MnMoV2 (P4/mmm, #123), Re substitutional on Mn, site fraction 1/8 by AM05 => density of states within about 0.4 eV of the Fermi level 0.634 states/eV per atom